Computed values

Crystal, Symmetry, Case, Method, Remark, Result, lab value
orthorhombic Cu2GeSe3, Imm2, "Ti substituting for Cu, 1 in 10", GGA-PBEsol, doubtful: it relaxed to a cell whose proportions differ from the given one's by over 8%, electronic density of states near the Fermi level (within about 0.4 eV) 0.278 states/eV per atom; DOS spin polarization near EF 14.89 %; M_tot per cell 1.179 Bohr magnetons; highest spin magnetic moment among all atomic sites 0.721 Bohr magnetons, -
hexagonal Mn3Sn, P63/mmc, "Si substituting for Sn, 1 in 6", r²SCAN, -, unit-cell edge length a 5.685 Å; lattice parameter c 4.562 Å; mean dopant–neighbour distance over the 12 closest atoms 2.755 Å; lattice volume change on a per-atom basis -3.602 %, -
monoclinic Au1 Br3 K1, "C2/m, #12", "(100) face, t_film = 5.4 Å", HISS, -, calculated Eg 1.5 eV, -
tetragonal Ir1 Ni2, "I4/mmm, #139", "platinum substitutional on nickel (Pt_Ni), 1 out of 18", GGA-PBEsol, -, substitution energy E_sub 0.0 eV, -
cubic Ni1 S1 Se1, "P2_13, #198", -, DFT-LDA, -, electronic density of states near the Fermi level (within about 0.4 eV) 0.683 states/eV per atom, -
orthorhombic Ir5 Ta1, "Cmmm, #65", "(010) face, t_film = 17.4 Å", DFT-LDA, -, E_surf 3.6 J/m², -
stannite Cu2CdSnS4, I-42m, -, AM05, -, calculated largest energy gap near the Fermi level 0.451 eV; calculated HOMO-LUMO energy gap ΔEHL 0.037 eV, band gap 1.39 eV (tetragonal)
KAs, P212121, "neutral K vacancy (9-fold site), 32-atom cell, K-rich", r²SCAN, -, defect formation energy 1.8 eV, -
orthorhombic Bi1 Cl1 F2, "Cmcm, #63", "(001) face, t_film = 10.8 Å", GGA-PBEsol, -, E_surf 0.3 J/m², -
rhombohedral Cd2 S6 Se1 Zn5, "R3m, #160", -, GGA-PBEsol, -, calculated largest energy gap near the Fermi level 0.708 eV; calculated HOMO-LUMO energy gap ΔEHL 0.708 eV, -
ZnHg4Se2Te3, Cm, -, Stillinger-Weber (force field), -, bulk modulus B0 49 GPa, -
tetragonal Cl4 Mo1 O1, "I4, #79", -, DD-r²SCANH, -, calculated largest energy gap near the Fermi level 2.927 eV; calculated HOMO-LUMO energy gap ΔEHL 2.927 eV, -
monoclinic Al3 Ca2 Ir2, "C2/m, #12", "(001) face, t_film = 12.8 Å", PET-MAD-S 1.6 (machine-learned potential), -, E_surf 1.4 J/m², -
tetragonal Ca1 Ge2 Pd1 Ru1, "I-4m2, #119", "indium substitutional on palladium (In_Pd), 1 out of 5", HSE, -, substitution energy E_sub 2.8 eV, -
In2GaAlTe4, C2, "(100) surface, 7.0 Å film", r²SCAN, -, calculated Eg 1.5 eV, -
2H-YCuO2, -, -, SevenNet-l3i5 (machine-learned potential), -, volume per atom 16 Å³ per atom, -
monoclinic Cs1 K2 Pt2 Rb1 Te4, "C2, #5", -, GGA-PBEsol, doubtful, CBM effective mass 0.44 m_e, -
orthorhombic Ag3 As1 S4, "Pmn2_1, #31", -, GW (G0W0@PBEsol), doubtful, calculated largest energy gap near the Fermi level 0.959 eV, -
CaZnSbH, R3m, "(11-20) surface, 4.3 Å film", mBEEF, -, ionisation energy 4.8 eV, -
rhombohedral Mg1 Se3 Te1 Zn3, "R3m, #160", -, PET-MAD-S 1.6 (machine-learned potential), -, polycrystalline shear modulus in the Voigt-Reuss-Hill approximation 24.22 GPa; polycrystalline Young's modulus (Hill) 63.00 GPa; elastic modulus C11 90.56 GPa; elastic modulus C12 35.24 GPa; elastic modulus C13 30.38 GPa; elastic modulus C33 100.6 GPa, -
rhombohedral Al4 As5 Ga3 P2, "R3m, #160", "neutral arsenic antisite on the gallium site (As_Ga) (site 3 of 3), 56-atom simulation cell", HSE, -, calculated largest energy gap near the Fermi level 0.375 eV; calculated HOMO-LUMO energy gap ΔEHL 0.375 eV, -
trigonal Cr1 Mo7 N8, "P3m1, #156", -, HSE, -, formation enthalpy -0.3 eV atom⁻¹, -
SC16 GaAs, Pa-3, -, optB86b-vdW, -, calculated HOMO-LUMO energy gap ΔEHL 0.000 eV, -
tetragonal Ir3 Ni1, "P4/mmm, #123", "(110) face, t_film = 5.7 Å", PET-OMat-S (machine-learned potential), -, E_surf 2.7 J/m², -